Computed values

Formula, Symmetry, Case, Method, Result
AuCuF6, P21/c, "(010) slab, 5.5 Å thick", PBEsol+DMFT, largest lasting magnetic moment of any d shell in the paramagnetic regime 0.975 μB; highest instantaneous on-site magnetic moment of the d electrons 1.036 μB
rock-salt TiN, Fm-3m, "Re-on-Ti substitution (ReTi), substitution level 1/16", PBEsol+DMFT, largest lasting magnetic moment of any d shell in the paramagnetic regime 0.123 μB; highest instantaneous on-site magnetic moment of the d electrons 1.426 μB
LiCrSe2, -, "(11-20)-oriented film, thickness ≈ 7 Å, indexed as {110} in the underlying cubic cell, Cu substituted for the outermost Li", PBEsol+DMFT, largest lasting magnetic moment of any d shell in the paramagnetic regime 3.325 μB; highest instantaneous on-site magnetic moment of the d electrons 3.526 μB
AgMnInTe3, P1, "Se-on-Te substitution (SeTe) (next to 1 Ag, 1 In and 2 Mn), substitution level 1/18", PBEsol+DMFT, largest lasting magnetic moment of any d shell in the paramagnetic regime 4.804 μB; highest instantaneous on-site magnetic moment of the d electrons 4.825 μB
MoMn2Ga, P4/mmm, -, PBEsol+DMFT, largest lasting magnetic moment of any d shell in the paramagnetic regime 2.054 μB; highest instantaneous on-site magnetic moment of the d electrons 2.771 μB
NiSe, P-3m1, -, PBEsol+DMFT, largest lasting magnetic moment of any d shell in the paramagnetic regime 0.109 μB; highest instantaneous on-site magnetic moment of the d electrons 1.074 μB; QP mass enhancement 1.341
Mg5VO6, C2/m, -, PBEsol+DMFT, largest lasting magnetic moment of any d shell in the paramagnetic regime 2.923 μB; highest instantaneous on-site magnetic moment of the d electrons 2.993 μB
Ni6AgS8, R-3, "Cl-on-S substitution (ClS) (next to 1 Ag and 3 Ni), substitution level 1/16", PBEsol+DMFT, largest lasting magnetic moment of any d shell in the paramagnetic regime 0.238 μB; highest instantaneous on-site magnetic moment of the d electrons 1.092 μB
Pd3AuSb8, R-3, -, PBEsol+DMFT, largest lasting magnetic moment of any d shell in the paramagnetic regime 0.020 μB; highest instantaneous on-site magnetic moment of the d electrons 0.780 μB; QP mass enhancement 1.007
CoSeBr, Pmmn, -, PBEsol+DMFT, largest lasting magnetic moment of any d shell in the paramagnetic regime 0.171 μB; highest instantaneous on-site magnetic moment of the d electrons 1.360 μB; QP mass enhancement 1.505
Sr2SnO4, P42/ncm, "Cr-on-Sn substitution (CrSn), substitution level 1/4", PBEsol+DMFT, largest lasting magnetic moment of any d shell in the paramagnetic regime 2.064 μB; highest instantaneous on-site magnetic moment of the d electrons 2.379 μB
2H-BaNiO3, P63/mmc, "Lu-on-Ba substitution (LuBa), substitution level 1/6", PBEsol+DMFT, largest lasting magnetic moment of any d shell in the paramagnetic regime 0.951 μB; highest instantaneous on-site magnetic moment of the d electrons 1.327 μB
B2 CoFe, Pm-3m, "Cu substituting for Fe, 1 in 16", PBEsol+DMFT, largest lasting magnetic moment of any d shell in the paramagnetic regime 2.443 μB; highest instantaneous on-site magnetic moment of the d electrons 2.698 μB
RuCoRh, Pmm2, -, PBEsol+DMFT, largest lasting magnetic moment of any d shell in the paramagnetic regime 0.654 μB; highest instantaneous on-site magnetic moment of the d electrons 1.631 μB; QP mass enhancement 1.644
VSnO4, I41md, "(110) slab, 4.6 Å thick", PBEsol+DMFT, largest lasting magnetic moment of any d shell in the paramagnetic regime 0.243 μB; highest instantaneous on-site magnetic moment of the d electrons 1.518 μB; QP mass enhancement 1.287
MnTe, I-4m2, -, PBEsol+DMFT, largest lasting magnetic moment of any d shell in the paramagnetic regime 4.750 μB; highest instantaneous on-site magnetic moment of the d electrons 4.776 μB
CuO2Br, R-3m, "(11-20) slab, 6.3 Å thick", PBEsol+DMFT, largest lasting magnetic moment of any d shell in the paramagnetic regime 0.541 μB; highest instantaneous on-site magnetic moment of the d electrons 0.967 μB; QP mass enhancement 2.040
TiAl3-type VPd3, -, -, PBEsol+DMFT, largest lasting magnetic moment of any d shell in the paramagnetic regime 0.945 μB; highest instantaneous on-site magnetic moment of the d electrons 2.153 μB
Nb7S12, C2/m, "sheet, 1 layer", PBEsol+DMFT, largest lasting magnetic moment of any d shell in the paramagnetic regime 0.794 μB; highest instantaneous on-site magnetic moment of the d electrons 1.790 μB; QP mass enhancement 1.525
ZrFeCo2, C2/m, "neutral Zr vacancy (VZr) (20-fold site), 36 atoms per supercell", PBEsol+DMFT, largest lasting magnetic moment of any d shell in the paramagnetic regime 1.897 μB; highest instantaneous on-site magnetic moment of the d electrons 2.412 μB
Ir2Co2NiAl5, P2/m, "(110) slab, 7.9 Å thick", PBEsol+DMFT, largest lasting magnetic moment of any d shell in the paramagnetic regime 0.499 μB; highest instantaneous on-site magnetic moment of the d electrons 1.400 μB; QP mass enhancement 1.419
Pd6AgBi, P4/mmm, -, PBEsol+DMFT, largest lasting magnetic moment of any d shell in the paramagnetic regime 0.024 μB; highest instantaneous on-site magnetic moment of the d electrons 0.634 μB; QP mass enhancement 1.050
Hf5MnSb2, I4/mcm, "(101) slab, 7.3 Å thick", PBEsol+DMFT, largest lasting magnetic moment of any d shell in the paramagnetic regime 0.409 μB; highest instantaneous on-site magnetic moment of the d electrons 2.018 μB; QP mass enhancement 1.068
Mn3Si, Fm-3m, "Co substituting for Mn (next to 4 Mn and 4 Si), 1 in 24", PBEsol+DMFT, largest lasting magnetic moment of any d shell in the paramagnetic regime 2.249 μB; highest instantaneous on-site magnetic moment of the d electrons 2.716 μB